Simulation summary

Task: estimate the r²SCAN result for a vanadium-for-zirconium substitution in tetragonal Zr2Ag3 (space group No. 139) (1 in every 10 substituted).
Answer: density of states within about 0.4 eV of the Fermi energy 0.498 states/eV per atom, spin polarization around the Fermi energy 11.06 %, net μ_spin per cell 1.587 μ_B and highest spin moment of any atom 2.406 μ_B